Computed values

transition-state theory on RPBE with PBEsol's prefactor predicts that an isolated Hf adatom at the A-type step (square microfacet) of Pd(111) (remark: the same calculation in r2SCAN+rVV10 missed its lab check on barriers; the adatom is metastable, as it's lower once it enters or rearranges the surface; the slab's magnetism may be an artefact; the prefactor is assumed, and may be tenfold off) has an exchange-mediated step-descent rate per path, 25 °C of 1.7e+09 s⁻¹, an exchange-mediated step-descent rate per path, 100 °C of 7.3e+09 s⁻¹, an exchange-mediated step-descent rate per path, 250 °C of 3.8e+10 s⁻¹ and an exchange-mediated step-descent rate per path, 400 °C of 9.5e+10 s⁻¹.

transition-state theory on r2SCAN+rVV10 with PBEsol's prefactor predicts that an isolated Mn adatom at the A-type step (square microfacet) of Pt(111) (remark: this method missed its lab check on barriers; the slab's magnetism may be an artefact; the prefactor is assumed, and may be tenfold off) has an exchange-mediated step-descent rate per path, 25 °C of 17000 s⁻¹, an exchange-mediated step-descent rate per path, 100 °C of 740000 s⁻¹, an exchange-mediated step-descent rate per path, 250 °C of 5.5e+07 s⁻¹ and an exchange-mediated step-descent rate per path, 400 °C of 6e+08 s⁻¹.

transition-state theory on r2SCAN+rVV10 predicts that an isolated Pd adatom at a close-packed step edge of Au(100) (remark: this method missed its lab check on barriers; the prefactor is assumed, and may be tenfold off) has an exchange-mediated step-descent rate per path, 25 °C of 21000 s⁻¹, an exchange-mediated step-descent rate per path, 100 °C of 920000 s⁻¹, an exchange-mediated step-descent rate per path, 250 °C of 6.8e+07 s⁻¹ and an exchange-mediated step-descent rate per path, 400 °C of 7.4e+08 s⁻¹.

transition-state theory on r2SCAN+rVV10 with PBEsol's prefactor gives an isolated Mg adatom at a close-packed step edge of Nb(110) (remark: this method missed its lab check on barriers; the program warned about an electronic state; the slab's magnetism may be an artefact; the prefactor is assumed, and may be tenfold off) an exchange-mediated step-descent rate per path, 25 °C of 5.6e-06 s⁻¹, an exchange-mediated step-descent rate per path, 100 °C of 0.018 s⁻¹, an exchange-mediated step-descent rate per path, 250 °C of 180 s⁻¹ and an exchange-mediated step-descent rate per path, 400 °C of 30000 s⁻¹.

transition-state theory on r2SCAN+rVV10 with PBEsol's prefactor predicts that an isolated Ru adatom at a close-packed step edge of V(110) (remark: this method missed its lab check on barriers; the prefactor is assumed, and may be tenfold off) has an exchange-mediated step-descent rate per path, 25 °C of 1.3e+07 s⁻¹, an exchange-mediated step-descent rate per path, 100 °C of 1.4e+08 s⁻¹, an exchange-mediated step-descent rate per path, 250 °C of 2e+09 s⁻¹ and an exchange-mediated step-descent rate per path, 400 °C of 9.1e+09 s⁻¹.

transition-state theory on PBEsol predicts that an isolated Ru adatom at the A-type step (square microfacet) of Hf(0001) (remark: the same calculation in r2SCAN+rVV10 missed its lab check on barriers; the prefactor is assumed, and may be tenfold off) has an exchange-mediated step-descent rate per path, 25 °C of 280000 s⁻¹, an exchange-mediated step-descent rate per path, 100 °C of 7.3e+06 s⁻¹, an exchange-mediated step-descent rate per path, 250 °C of 3e+08 s⁻¹ and an exchange-mediated step-descent rate per path, 400 °C of 2.4e+09 s⁻¹.

transition-state theory on RPBE with r2SCAN+rVV10's prefactor gives isolated Ni(ads) at step B (triangular microfacet) of Mg(0001) (remark: the same calculation in r2SCAN+rVV10 missed its lab check on barriers; the adatom is metastable, as it's lower once it enters or rearranges the surface; the prefactor is assumed, and may be tenfold off; only a scale, as the barrier is under 3 kT) an exchange-mediated step-descent rate per path, 25 °C of 2.8e+12 s⁻¹, an exchange-mediated step-descent rate per path, 100 °C of 2.8e+12 s⁻¹, an exchange-mediated step-descent rate per path, 250 °C of 2.8e+12 s⁻¹ and an exchange-mediated step-descent rate per path, 400 °C of 2.8e+12 s⁻¹.

transition-state theory on PBEsol with r2SCAN+rVV10's prefactor gives a single Mg adatom at an A step (with a square microfacet) of Al(111) (remark: the same calculation in r2SCAN+rVV10 missed its lab check on barriers; the prefactor is assumed, and may be tenfold off; only a scale, as the barrier is under 3 kT) an exchange-mediated step-descent rate per path, 250 °C of 1.3e+11 s⁻¹ and an exchange-mediated step-descent rate per path, 400 °C of 2.2e+11 s⁻¹.